crystal & symmetry & system & functional & remark & result \\
\hline
beta-Si3N4 & P63/m & Si on N's site, on the N site with 3 Si neighbours at a mean 1.74 Å, net spin 1 μB at charge 0 and 0 μB at charge -1, in a metastable form at charge 0 & r²SCAN + one-dimensional multiphonon theory with HSE06 coupling & one charge is never the lowest (negative U); from an extrapolated curve; other routes probably dominate; depends on where the coupling is taken; such values missed their lab check badly, and real capture can be far faster & direct multiphonon capture cross-section at 300 K (hole capture at charge -1) 2.7e-16 cm² \\
the gas-phase reaction Y(NEt2)3 → YH(NEt2)2 + EtN=CHMe & - & - & ωB97M(2)//PBE0-D3(BJ) & not checked against measurements; the saddle lies below the separated products & activation enthalpy at 298 K (one step) 93.5 kJ/mol \\
tungstenite (tungsten disulphide) & P63/mmc & point defect O_i, with the pure elements as reservoirs & r²SCAN+rVV10 with HSE06 band edges & a lower state may be missing; not checked against measurements & formation energy with Fermi level in mid gap -0.05 eV; most stable charge with Fermi level in mid gap 0.00 e \\
4H-carborundum & - & F_i–Si_C center, 4H polytype, charge +1, Cs symmetry, local vibrational mode: the 2nd highest of 2, in a phonon gap & DFT-r2SCAN & - & angle of the motion from the c axis (for the defect's Si) 83 degrees \\
α-aluminium oxide & R-3c & O_i–C_Al center, charge 0, spin 1/2, about C1 symmetry, nucleus: Al with 6 O at 1.80 to 2.02 Å, 1.86 Å from the atom with the most spin & r²SCAN on HSE06 geometries & this charge is never the stable one; the sign means little, as η is near 1 & quadrupole coupling eQVzz/h of ²⁷Al 7.51 MHz \\
gas-phase reaction TiBr3 → TiBr2 + Br & - & - & a collision-limit estimate on CCSD(T)//PBE0-D3(BJ) with Lindemann falloff & not checked against measurements & log10 of an upper bound on the rate constant in s⁻¹ (300 °C, in 100 Pa of N2) -19.8 \\
InGaZnO4 & P2/m & vacancy of In next to interstitial H, Ga and Zn ordered in rows, charge -1, spin 1/2, on the In site with 6 O at a mean 2.19 Å, about Cs symmetry, nucleus: Ga with 5 O at 1.87 to 2.17 Å, 3.7 Å from the atom with the most spin, mean of 2 alike & DFT-HSE06 & - & quadrupole coupling eQVzz/h of ⁶⁹Ga 10.3 MHz; field-gradient asymmetry η 0.18; net spin on the atom (in its Voronoi cell) -0.001 electrons \\
Ru (ruthenium metal) & P63/mmc & in biaxial tension in (0001), equal strains in the plane, free along its normal & DFT-r2SCAN & - & strain energy (at 12% biaxial strain) 521.5 meV/atom; strain energy (at 14% biaxial strain) 647.3 meV/atom; strain energy (at 16% biaxial strain) 768.8 meV/atom \\